Calculated properties

According to PBEsol+DMFT, Y2AlCo2Ir (C2/m) has a largest long-lived d-shell local moment in the paramagnetic state of 0.307 μB, a maximum short-time (τ = 0) d-shell moment of 1.459 μB and a quasiparticle mass renormalisation of 1.387.
According to PBEsol+DMFT, the (110) surface of Co2AlSi (Fm-3m) (3.9 Å film) has a largest long-lived d-shell local moment in the paramagnetic state of 0.265 μB, a maximum short-time (τ = 0) d-shell moment of 1.382 μB and a quasiparticle mass renormalisation of 1.462.
At the PBEsol+DMFT level, titanium substituting for copper in chalcostibite copper antimony disulfide (25% Ti doping) shows a largest long-lived d-shell local moment in the paramagnetic state of 0.323 μB and a maximum short-time (τ = 0) d-shell moment of 1.564 μB.
According to PBEsol+DMFT, Cl substituting for B in Cr2B (I4/mcm) (25% Cl) has a largest long-lived d-shell local moment in the paramagnetic state of 0.288 μB and a maximum short-time (τ = 0) d-shell moment of 1.994 μB.
At the PBEsol+DMFT level, a neutral Fe-on-Co antisite in Fe4CoAl2 (R-3m) (28-atom cell) shows a largest long-lived d-shell local moment in the paramagnetic state of 1.826 μB and a maximum short-time (τ = 0) d-shell moment of 2.338 μB.
According to PBEsol+DMFT, Ta2PdS6 (C2/m) has a largest long-lived d-shell local moment in the paramagnetic state of 0.005 μB and a maximum short-time (τ = 0) d-shell moment of 0.850 μB.
According to PBEsol+DMFT, the (11-20) surface of MnMoP2 (P63/mmc) (6.4 Å film) has a largest long-lived d-shell local moment in the paramagnetic state of 0.858 μB, a maximum short-time (τ = 0) d-shell moment of 2.087 μB and a quasiparticle mass renormalisation of 1.670.
According to PBEsol+DMFT, Mn2FeTaO6 (R3) has a largest long-lived d-shell local moment in the paramagnetic state of 4.821 μB and a maximum short-time (τ = 0) d-shell moment of 4.840 μB.
At the PBEsol+DMFT level, Sn substituting for Ni in NiTa2O6 (P42/mnm) (1 in 4) shows a largest long-lived d-shell local moment in the paramagnetic state of 1.881 μB and a maximum short-time (τ = 0) d-shell moment of 1.922 μB.
According to PBEsol+DMFT, cobalt substituting for chromium (site 1 of 2) in HfNb2Cr2N5 (R3m) (substitution level 1/8) has a largest long-lived d-shell local moment in the paramagnetic state of 2.657 μB and a maximum short-time (τ = 0) d-shell moment of 2.921 μB.
At the PBEsol+DMFT level, a (110)-oriented surface of MnRh2Al (Fm-3m) (film thickness 8.4 Å) shows a largest long-lived d-shell local moment in the paramagnetic state of 4.075 μB and a maximum short-time (τ = 0) d-shell moment of 4.161 μB.
According to PBEsol+DMFT, SmCoSb2 (P4/nmm) has a largest long-lived d-shell local moment in the paramagnetic state of 0.555 μB, a maximum short-time (τ = 0) d-shell moment of 1.456 μB and a quasiparticle mass renormalisation of 1.968.
At the PBEsol+DMFT level, TaRh4Al5 (P4/mmm) shows a largest long-lived d-shell local moment in the paramagnetic state of 0.041 μB and a maximum short-time (τ = 0) d-shell moment of 1.114 μB.
According to PBEsol+DMFT, WTiMo2Se7S (P1) (close pair) has a largest long-lived d-shell local moment in the paramagnetic state of 0.223 μB and a maximum short-time (τ = 0) d-shell moment of 1.768 μB.
At the PBEsol+DMFT level, a neutral missing copper atom in Y2MnCuC (P4/mmm) (calculated in a cell of 30 atoms) (remark: not the ground state) shows a largest long-lived d-shell local moment in the paramagnetic state of 2.533 μB and a maximum short-time (τ = 0) d-shell moment of 2.963 μB.
At the PBEsol+DMFT level, a (10-11)-oriented surface of MnFe6Ge6 (P6/mmm) (film thickness 3.8 Å) shows a largest long-lived d-shell local moment in the paramagnetic state of 3.701 μB and a maximum short-time (τ = 0) d-shell moment of 3.819 μB.
At the PBEsol+DMFT level, chlorine substituting for phosphorus in TaCo2P2 (P-3m1) (substitution level 1/12) shows a largest long-lived d-shell local moment in the paramagnetic state of 0.167 μB and a maximum short-time (τ = 0) d-shell moment of 1.364 μB.
According to PBEsol+DMFT, neutral interstitial magnesium in MgCr5S8 (I-4m2) (calculated in a cell of 28 atoms) has a largest long-lived d-shell local moment in the paramagnetic state of 4.345 μB and a maximum short-time (τ = 0) d-shell moment of 4.427 μB.
According to PBEsol+DMFT, a neutral missing molybdenum atom in MoCuAl2 (P4/mmm) (calculated in a cell of 32 atoms) has a largest long-lived d-shell local moment in the paramagnetic state of 0.431 μB and a maximum short-time (τ = 0) d-shell moment of 1.745 μB.
According to PBEsol+DMFT, a (001)-oriented surface of CrSbS3 (chromium antimony trisulfide) (Pnma) (film thickness 6.3 Å) has a largest long-lived d-shell local moment in the paramagnetic state of 3.121 μB and a maximum short-time (τ = 0) d-shell moment of 3.330 μB.
At the PBEsol+DMFT level, Ni2VPO7 (Cm) shows a largest long-lived d-shell local moment in the paramagnetic state of 1.872 μB and a maximum short-time (τ = 0) d-shell moment of 1.909 μB.
At the PBEsol+DMFT level, Ti5AlSb2 (C2/c) shows a largest long-lived d-shell local moment in the paramagnetic state of 0.235 μB and a maximum short-time (τ = 0) d-shell moment of 1.685 μB.
According to PBEsol+DMFT, Sr2RuCuZn6 (C2/m) has a largest long-lived d-shell local moment in the paramagnetic state of 0.086 μB, a maximum short-time (τ = 0) d-shell moment of 1.296 μB and a quasiparticle mass renormalisation of 1.046.
At the PBEsol+DMFT level, Co substituting for Pd (site 1 of 4) in Pd20Te7 (R-3) (1 in 20) shows a largest long-lived d-shell local moment in the paramagnetic state of 1.831 μB and a maximum short-time (τ = 0) d-shell moment of 1.949 μB.
At the PBEsol+DMFT level, the (10-10) surface of Mn5Co (P-62m) (7.4 Å film) shows a largest long-lived d-shell local moment in the paramagnetic state of 3.466 μB and a maximum short-time (τ = 0) d-shell moment of 3.639 μB.
According to PBEsol+DMFT, a (110)-oriented surface of LiBa2RuO6 (Fm-3m) (film thickness 8.5 Å) has a largest long-lived d-shell local moment in the paramagnetic state of 1.643 μB and a maximum short-time (τ = 0) d-shell moment of 2.170 μB.
At the PBEsol+DMFT level, potassium substituting for lithium in ilmenite-type lithium niobate (substitution level 1/8) shows a largest long-lived d-shell local moment in the paramagnetic state of 0.057 μB and a maximum short-time (τ = 0) d-shell moment of 1.368 μB.
According to PBEsol+DMFT, Mn4ZnGaC2 (P-6m2) has a largest long-lived d-shell local moment in the paramagnetic state of 1.757 μB and a maximum short-time (τ = 0) d-shell moment of 2.514 μB.
According to PBEsol+DMFT, tin substituting for aluminum in CoPtNiAl (Cm) (substitution level 1/9) has a largest long-lived d-shell local moment in the paramagnetic state of 0.782 μB and a maximum short-time (τ = 0) d-shell moment of 1.579 μB.
According to PBEsol+DMFT, neutral interstitial iodine in NaNiO6I (P312) (calculated in a cell of 27 atoms) has a largest long-lived d-shell local moment in the paramagnetic state of 1.639 μB and a maximum short-time (τ = 0) d-shell moment of 1.746 μB.
According to PBEsol+DMFT, a neutral missing barium atom (10-fold site) in Ba3VO5 (I4/mcm) (calculated in a cell of 36 atoms) has a largest long-lived d-shell local moment in the paramagnetic state of 0.969 μB and a maximum short-time (τ = 0) d-shell moment of 1.582 μB.
According to PBEsol+DMFT, ZrCrTa2C4 (C2/m) has a largest long-lived d-shell local moment in the paramagnetic state of 1.988 μB and a maximum short-time (τ = 0) d-shell moment of 2.589 μB.